Calculated properties

We ran DFT-r2SCAN on an O atom (bonded to 3 Ga and 1 Zn; 3.24 Å from the defect) at an O vacancy (charge +2; the missing O was bonded to 2 Ga and 1 Zn; nearest metals Zn at 2.4 Å, Ga at 2.5 Å, Ga at 2.8 Å, Ga at 2.9 Å and Zn at 3.3 Å) in amorphous Ga-Zn oxide (Ga:Zn = 2:1) (remark: such values missed their lab check; a learned potential made the glass) and found that its quadrupole coupling C_Q of ¹⁷O is 4.09 MHz and its field-gradient asymmetry η is 0.32. We ran rev-vdW-DF2 on 4-layer GaS with AbbA CaaC AbbA BaaB stacking (site order: bottom to top, uppercase = anion) (remark: not checked against measurements) and found that its lattice constant (fixed at the lone layer's) is 3.600 Å, its electrostatic potential step (vacuum above minus below) is -0.8 mV and its out-of-plane 2D polarization (positive upward) is -0.007 pC/m. When the gas-phase dissociative ionization e⁻ + SbCl3(SMe2) → SbCl3 + Me2S⁺ + 2 e⁻ is calculated with ωB97M-V//ωB97X-D3(BJ) (remark: not checked against measurements), the thermochemical threshold energy at 0 K is 8.97 eV. We ran ωB97M-V//ωB97X-D3(BJ) on the gas-phase protolysis Si(CH3)3(N(CH3)2) + PH3 → CH3N(CH3)Si(CH3)2PH2 + CH4 (remark: this method missed its lab check on activation energies) and found that its activation enthalpy at 298 K (from separated reactants, singlet path) is 264.4 kJ/mol. When SiHI2 on Si-terminated PtSi(011) (cell axes b < a < c) pre-covered with 6.3 I/nm² (periodic surface cell of 1.58 square nanometres) is calculated with rev-vdW-DF2 (remark: this method missed its lab check on clean surfaces), the formation energy (against HI(g), SiH4(g) and H2(g)) is -1.10 eV and the change in adsorption energy from the clean surface (positive if weaker) is 1.55 eV. When an In atom (bonded to 6 O; to 5 O without the defect; 3.99 Å from the defect) at an O vacancy holding one H (charge -1; as H on metal; the missing O was bonded to 3 In and 1 Ga; nearest metals In at 2.1 Å, In at 2.2 Å, Ga at 2.5 Å, In at 2.7 Å and In at 3.6 Å) in amorphous InGaO_x (In/Ga = 3/1) is calculated with HSE06 on r2SCAN geometries (remark: such values missed their lab check, which had only other elements; a learned potential made the glass; it may ionize in a larger cell; metals trap two of the electrons, and in HSE06 such forms are almost never as stable as charge +1), the quadrupole coupling C_Q of ¹¹⁵In is -229 MHz. We ran harmonic transition-state theory on r2SCAN+rVV10//rev-vdW-DF2 on the reaction NiCp(NO)* → Ni(NO)* + (Cp)* on Ni/Si-terminated NiSi(111) precovered with 7.8 Ni per nm² (periodic surface cell of 1.16 square nanometres) (remark: the same calculation in rev-vdW-DF2 missed its lab check on clean surfaces' barriers; may be too fast, as any rise to the separated fragments isn't counted) and found that its log10 of the forward rate constant in s⁻¹ (200 °C) is 6.6, its log10 of the forward rate constant in s⁻¹ (300 °C) is 7.7, its log10 of the forward rate constant in s⁻¹ (400 °C) is 8.5 and its log10 of the reaction probability per collision from the gas (300 °C) is 0.0. When Fe in Im-3m (under (110)[001] shear, all other stress components relaxed) is calculated with DFT-PBEsol, the strain normal to the plane (at 21% shear strain) is 6.6 %. We ran r2SCAN-D4//ωB97X-D3(BJ) on the entrance-channel complex of the gas-phase Ta(CH3O)Cl4 + CH3OH → Ta(CH3O)2Cl3 + HCl protolysis (singlet state) (remark: not checked against measurements) and found that its enthalpy at 298 K relative to the separated reactants is -89.1 kJ/mol. We ran r2SCAN+rVV10 on a shorted capacitor of polar (Pca21) HfO2 (001) between Mo(110) electrodes (8 cation planes thick, bcc Mo strained to fit the film, abrupt single-domain model, polarization counted from cubic fluorite, with 1/2 O removed and 1/2 N added for each outermost cation at its top interface, polarized away from the top interface, at the interface that the polarization points toward) (remark: not checked against measurements) and found that its areal density of contacts from the film's O to the electrode's Mo is 8.9 per nm², its shortest length of contacts from the film's O to the electrode's Mo is 2.06 Å, its mean length of contacts from the film's O to the electrode's Mo is 2.13 Å, its areal density of contacts from the film's Hf to the electrode's Mo is 28.0 per nm², its shortest length of contacts from the film's Hf to the electrode's Mo is 2.82 Å and its mean length of contacts from the film's Hf to the electrode's Mo is 3.23 Å. We ran r2SCAN+rVV10 on the etch step (*Ge)GeF3 + Br2(g) → *GeBr + GeBrF3(g) (Br2 breaking the last Ge-Ge back bond; once the site has reacted with 2 F2) on Ge(110), with one F on each top Ge atom (1.36 nm² cell) (remark: not checked against measurements) and found that its reaction energy (from the separated reactants to the separated products) is -2.07 eV. When an O atom (neighbours Zn at 2.02 Å (which has 4 O), In at 2.12 Å (5 O), In at 2.16 Å (5 O), Zn at 2.26 Å (4 O); 1.61 Å from the defect) at an O vacancy (charge +2; the missing O was bonded to 2 In and 2 Zn; nearest metals Zn at 2.1 Å, Zn at 2.2 Å, In at 2.3 Å, In at 2.8 Å and In at 3.3 Å) in amorphous InZnO_x (In/Zn = 1/1) is calculated with r2SCAN ΔSCF (remark: not checked against measurements; a learned potential made the glass; without the cell's charged background, about 0.2 eV higher per unit of positive charge), the core-level O 1s binding-energy shift (relative to its element's mean in the defect-free film) is 0.97 eV. When the Ir-N pair (Ir on Cu's site and interstitial N) in Cu in Fm-3m (108-site supercell) is calculated with PBEsol on rescaled r2SCAN geometries (remark: not checked against measurements; may not be converged with the k-mesh), the binding energy (of the most stable configuration found, positive if they attract) is 0.023 eV. When RuCl4 adsorbed on the CH3CH(CH2)CH3-precovered Al-terminated RuAl(100) surface (2.8 CH3CH(CH2)CH3/nm²) (periodic surface cell of 1.07 square nanometres) is calculated with optB88-vdW//rev-vdW-DF2 (remark: the same calculation in rev-vdW-DF2 missed its lab check on clean surfaces; the layer rearranges into a higher form than its reference, and a lower one may exist), the adsorption energy (negative if bound) is -5.92 eV and the change in adsorption energy from the clean surface (positive if weaker) is 1.02 eV. When the gas-phase dissociative electron attachment e⁻ + VCp(OH) → V(OH) + Cp⁻ is calculated with B2GP-PLYP-D3(BJ)//ωB97X-D3(BJ) (remark: not checked against measurements), the thermochemical threshold energy at 0 K is 2.85 eV. We ran LC-ωPBE-D3(BJ)/SMD//B3LYP-D4 on HCl-assisted aqueous H2O2 oxidation of Si-H in the Si(OSiH3)(SiH3)2-H model cluster of native silicon oxide (stepwise oxidation mechanism, with 3 additional explicit waters, etchant as a preformed complex at 1 M) (remark: this method missed its lab check; in ωB97M-V/SMD it lies below a neighboring minimum, so is no barrier from that side) and found that its Gibbs energy of the first transition state relative to the separated reactants (Si-O forms and 2 H transfers, 25 °C) is 104.6 kJ/mol.